Crystal & System & Theory & Remark & Result \\
\hline
α-quartz silicon(IV) oxide & O-site N neighboring Si-site Ga, charge +1, spin 1/2, about C1 symmetry, nucleus: Si with 3 O at 1.59 to 1.63 Å and 1 N at 1.82 Å, 1.82 Å from the atom with the most spin & PBEsol on HSE06 geometries & the isotropic part lacks core polarization & ²⁹Si isotropic hyperfine coupling constant 12.9 MHz; anisotropic part b of the silicon-29 hyperfine interaction (where A∥ = a + 2b) -1.18 MHz \\
rock salt-type AlN:Sc (45.8% of cations) & stress-free, one quasi-random Al26Sc22N48 cell & r2SCAN meta-GGA & the same calculation in r2SCAN+rVV10 missed its lab check & ΔE vs. wurtzite (B4) 59.7 meV per formula unit \\
Si vacancy near the heterointerface of Si$_{0.75}$Ge$_{0.25}$ coherently grown on Si(001) & 0.7 Å into the Si0.75Ge0.25 from interface 1, at a site bonded to 1 Ge + 3 Si & TASK & one site in one model; the same calculation in HSE06 missed its lab check & U_eff = E(q+1) + E(q−1) − 2E(q) at q = +1 0.06 eV; U_eff = E(q+1) + E(q−1) − 2E(q) at q = 0 0.60 eV; U_eff = E(q+1) + E(q−1) − 2E(q) at q = -1 0.15 eV \\
SiO$_{2}$/GaN system (polar GaN orientations) & Ga atom (bonded to 1 H at 1.82 Å and 4 N at 1.97 to 2.02 Å; bonded to the added H; 5.8 Å into the GaN from the interface at the Ga face (0001) of GaN) at interstitial H (charge -1; 5.2 Å into the GaN from the interface at the Ga face (0001) of GaN) in a stack & r²SCAN ΔSCF on HSE06 geometries & atoms' shifts narrowly missed their lab check; one small model of the interface & Ga 2p binding energy shift referenced to the average in the interior of defect-free GaN -0.68 eV \\
rs-MgO (16-f.u. supercell, 5 Mg replaced with Be) & one quasi-random cell, stress-free, space group P1, pseudocubic axes a ≤ b ≤ c & DFT-LDA & not checked against measurements; includes local shifts around the defects & mean Mg polar displacement ⟨u$_{a}$⟩ 0.025 angstrom; average polar displacement of Mg along b 0.010 angstrom; average polar displacement of Mg along c 0.141 angstrom; ionic polarization calculated from formal charges 57.5 μC/cm2 \\
wurtzite GaN with Zn on 8.33% of the cation sites and Si on 8.33% of the cation sites & (0001) film at 0% biaxial strain, one quasi-random Ga40Zn4Si4N48 cell, single domain & DFT (PBEsol) & not checked against measurements & piezoelectric tensor element e33 0.71 C/m²; piezoelectric tensor element e31 -0.44 C/m²; piezoelectric tensor element e15 -0.28 C/m²; e31,f -0.62 C/m² \\
gaseous Fe(OAc)2 & - & ωB97M-V//PBE0-D3(BJ) & - & triplet energy relative to the quintet 42.6 kJ mol⁻¹ \\
bare Ru(0001) & reaction Ru(PhEt)(Et-chd) → Ru(PhEt)* + Et-chd* (Ru(PhEt)(Et-chd) = (1-ethyl-1,4-cyclohexadiene)(ethylbenzene)ruthenium) at a full inhibitor layer of (dimethylamino)trimethylsilane (bound by SiMe3(NMe2) → SiC5H14N* + ½ H2; 1.9 per nm²), less one molecule per cell,, 1.57 nm² cell, gas at 10 Pa & transition-state theory on rev-vdW-DF2//r²SCAN+rVV10 & not checked against measurements; a by-product's leaving isn't counted; from a constrained structure, not a true saddle; the inhibitors move aside, over an unknown barrier; the product can fall back, so it assumes a further step that takes 1 s; with estimated vibrations & log10(r$_{net}$ / s⁻¹) per site at 150 °C, competing reactions neglected -0.1; log10(r$_{net}$ / s⁻¹) per site at 250 °C, competing reactions neglected -1.4; log10(r$_{net}$ / s⁻¹) per site at 350 °C, competing reactions neglected -3.5 \\